Simulation summary

When Fe2CoGe(1 1 0) [F-43m] (6.0 Å thick film) is calculated with r²SCAN+rVV10, the E_surf is 2.17 J/m2. We ran r2SCAN meta-GGA on CsIF(1 1 0) [I4/mmm] (12.3 Å thick film) and found that its E_surf is 0.08 J/m2. We ran r²SCAN+D3(BJ) on TaIrSi(0 0 1) [Pnma] (14.5 Å thick film) and found that its E_surf is 3.60 J/m2. We ran r2SCAN meta-GGA on VMo6(10-11) [R-3m] (7.5 Å thick film) and found that its E_surf is 3.39 J/m2. We ran PET-OMAD-S+D3(BJ) (machine-learned potential) on InSnI3(0 0 1) [C2/m] (11.6 Å thick film) and found that its E_surf is 0.26 J/m2. When Zr3NbN3(0 0 1) [Cmcm] (4.6 Å thick film) is calculated with PET-OMat-S (machine-learned potential), the E_surf is 1.42 J/m2. When SrAuZnSi2(1 0 0) [I-4m2] (8.5 Å thick film) is calculated with N12 (remark: doubtful: it includes the strain energy of another functional's geometry), the E_surf is 1.02 J/m2. We ran DFT (PBEsol) on the (100) surface of PdCuAsO [P4/nmm] (5.8 Å film) and found that its E_surf is 0.80 J/m2. We ran r²SCAN+SOC on LiMoOsAl(1 1 0) [F-43m] (4.3 Å thick film) and found that its E_surf is 2.27 J/m2. We ran SevenNet-l3i5 (machine-learned potential) on Sc6TaO12(10-11) [R-3] (11.8 Å thick film) (remark: doubtful: the cells may differ in a second way, such as a distortion that only some of them made, so their differences needn't come from the stated change) and found that its E_surf is 0.99 J/m2. When MnRhP(0 1 0) [Pnma] (3.6 Å thick film) is calculated with PET-OMat-S (machine-learned potential), the E_surf is 1.62 J/m2. We ran HISS+SOC on Ba2MgB2S6(1 0 0) [C2/m] (9.9 Å thick film) (remark: doubtful: it includes the strain energy of another functional's geometry) and found that its E_surf is 0.43 J/m2. We ran DFT (PBEsol) on SmOF(0 0 1) [Pnma] (10.2 Å thick film) and found that its E_surf is 0.80 J/m2. We ran AM05 on PtPb2(1 0 0) [I4/mcm] (13.9 Å thick film) and found that its E_surf is 0.57 J/m2. We ran BEEF-vdW on the (101) surface of Ta4PtNi [P4/mcc] (7.8 Å film) (remark: doubtful: it includes the strain energy of another functional's geometry) and found that its E_surf is 2.64 J/m2. We ran rVV10 on D019 Ti3Al(10-10) (19.7 Å thick film) (remark: doubtful: it includes the strain energy of another functional's geometry) and found that its E_surf is 2.25 J/m2. When Pt3Pd2(1 1 0) [I4/mmm] (3.9 Å thick film) is calculated with r2SCAN meta-GGA, the E_surf is 1.99 J/m2. When HfIn2(0 0 1) [I41/amd] (20.1 Å thick film) is calculated with SevenNet-l3i5 (machine-learned potential), the E_surf is 1.08 J/m2. When ZrTiAs2Te2(1 0 0) [Imm2] (7.2 Å thick film) is calculated with TM (remark: doubtful: it includes the strain energy of another functional's geometry), the E_surf is 1.30 J/m2. We ran HSE06 hybrid DFT on the (100) surface of GaAl2BN4 [I-4] (6.3 Å film) (remark: doubtful: it includes the strain energy of another functional's geometry) and found that its E_surf is 5.20 J/m2. When the (110) surface of Pt5NiCu4 [P4/mmm] (7.7 Å film) is calculated with EAM (force field), the E_surf is 2.48 J/m2. We ran MS-PBEl on Ba2SrCl6(1 1 0) [Immm] (8.2 Å thick film) (remark: doubtful: it includes the strain energy of another functional's geometry) and found that its E_surf is 0.12 J/m2. When Sc4InBiN2(11-20) [P-6m2] (4.9 Å thick film) is calculated with r²SCAN+SOC (remark: doubtful: it includes the strain energy of another functional's geometry), the E_surf is 1.30 J/m2. When the (11-20) surface of BaMoF6 [R-3m] (11.2 Å film) is calculated with BEEF-vdW (remark: doubtful: it includes the strain energy of another functional's geometry), the E_surf is 0.17 J/m2.